Ca2TiPt3Si4 (P-4m2), neutral vacant silicon site (VSi) (site 2 of 3), 40-atom supercell, referenced to the pure elements
functional: DFT-PBEsol
defect formation enthalpy ΔHf: 1.64 eV

Tc2P3 (C2/m)
functional: DFT-r2SCAN
lattice constant a: 12.34 Å
b: 3.110 Å
lattice constant c: 9.012 Å
crystal density: 6.686 g/cm^3
mean NN distance: 2.318 Å
lattice parameter β (conventional cell): 123.9 deg

Ga3As2Sb (P31m), (10-10) surface, 18.5 Å film
functional: DFT-r2SCAN
E_vac − E_VBM: 4.83 eV

WMo3Se4Te4, neutral Mo-on-Se antisite (site 3 of 4) in a sheet, 72-atom cell
functional: r2SCAN+D3(BJ)-ATM
remark: doubtful: the cell isn't fully relaxed
M_tot per cell: 2 Bohr magnetons
maximum spin magnetic moment on a single atom: 1.600 Bohr magnetons

MgLaCu2, (10-10) slab, about 8 Å thick, with silver in place of the outermost copper
functional: HSE03
DOS near EF (about ±0.2 eV): 0.615 states/eV per atom

NaCl-type americium phosphide
functional: DFT-HSE06
magnetic moment: 3.00 μ_B/atom

MgY2Ag (1 1 0) surface (P4/mmm), t_film = 13.0 Å
functional: DFT (LDA)
work function φ: 3.63 eV

Cu2NiO3 (0 1 0) surface (Pmmn), t_film = 9.3 Å
functional: DFT-r2SCAN
remark: not the ground state; doubtful: it includes the strain energy of another functional's geometry
γ_surf: 1.30 J m-2

TaNbCrFe (P4mm), (110) surface, 8.6 Å film
functional: DFT-PBEsol
magnetic moment: 0.31 μ_B/atom

In3GaTeSe3 (Pm)
functional: rev-vdW-DF2
remark: doubtful: the gap is so narrow that the bands may be inverted
average electron effective mass: 0.05 m0

Mg3Sc4Rh (1 1 0) surface (P4/mmm), t_film = 6.9 Å
functional: r2SCAN+D3(BJ)-ATM
remark: doubtful: the cells may be in different spin or electronic states, so their differences needn't come from the stated change
magnetic moment: 0.04 μ_B/atom

Mg2CdS2Se (0 1 0) surface (Cmc21), t_film = 10.7 Å
functional: HISS
electron affinity χ: 3.33 eV

6R-tantalum diselenide, substitutional tungsten on the tantalum site (WTa) (site 1 of 2), site fraction 1/8
functional: rVV10
lattice constant a: 3.498 Å
lattice constant c: 38.17 Å
average of the 6 shortest interatomic distances from the doping site: 2.606 Å
ΔV_atom/V_atom: -0.972 %

LaY4In5 (P4/mmm), substitutional hafnium on the yttrium site (HfY) (site 1 of 2), site fraction 1/16
functional: DFT-HSE06
remark: doubtful: it includes the strain energy of another functional's geometry
energy of substitution: 1.43 eV

Sn4GeSi9 (Cm), neutral vacant tin site (VSn) (site 2 of 4), 42 atoms/cell
functional: HSE12s
DOS near EF (about ±0.4 eV): 0.144 states/eV per atom

Al2BP3 (Cm)
functional: DFT-r2SCAN
lattice constant a: 18.91 Å
b: 3.621 Å
lattice constant c: 6.410 Å

SrP2 (P21/c), substitutional antimony on the phosphorus site (SbP) (site 2 of 3), site fraction 1/24
functional: PET-OMat-S (machine-learned potential)
energy of substitution: 0.62 eV

Y4Ir4Ga (C2/m), neutral vacant yttrium site (VY) (6-fold site), 27-atom supercell, referenced to the pure elements
functional: DFT-PBEsol
defect formation enthalpy ΔHf: 4.12 eV

Ga6Te4SeS (Cm)
functional: rVV10
volume: 29.0 A^3/atom

TiSn2S2Te2Se2 (C2/m)
functional: PET-OMat-S (machine-learned potential)
remark: doubtful: it includes the strain energy of another functional's geometry
ΔH_mix relative to TiSn2S2Se4 (C2/m) and TiSn2S2Te4 (C2/m): 1.684 meV/atom

Sc4HfAl2 (R-3m)
functional: DFT-HSE06
remark: doubtful: it includes the strain energy of another functional's geometry
formation energy per atom: -0.26 eV per atom

HfTiAsP (P-3m1)
functional: PET-MAD-S 1.6 (machine-learned potential)
elastic tensor component C44: 122.0 GPa
Poisson's ratio νH in the Hill approximation: 0.237
polycrystalline longitudinal sound velocity: 5.504 km s⁻¹
S-wave velocity of the polycrystalline material: 3.232 km s⁻¹
Debye temperature ΘD from the average sound velocity: 411.0 K

Mo2SSe2Te (P3m1), substitutional chlorine on the selenium site (ClSe) (site 1 of 2), Cl doping level: 25%
functional: MS2
theoretical E_LUMO − E_HOMO: 0.000 eV

TlInTiF6 (Cm), neutral F vacancy (site 1 of 4), 36-atom cell, from the pure elements
functional: SevenNet-0 (machine-learned potential)
defect formation enthalpy ΔHf: 4.09 eV